Formula, Case, Functional, Remark, ZPVE contribution to the reactant-complex energy (w.r.t. the infinitely separated molecule and glass) [eV], Zero-point contribution to the energy of reaction (referenced to the isolated molecule and pristine glass) [eV]
hydrogenated amorphous carbon with 36 atomic percent hydrogen (simulated as C96H54), "reaction C=C + HCl → C(Cl)-CH of one molecule with one C=C bond, at one 1.34 Å bond picked for a low transition state, with the attacked C bonded to 3 C, and the double bond's other C to 1 H and 2 C at angles of 119° and 126° to the bond", r2SCAN+rVV10, the glass is a bond-switching model, 0.05, 0.17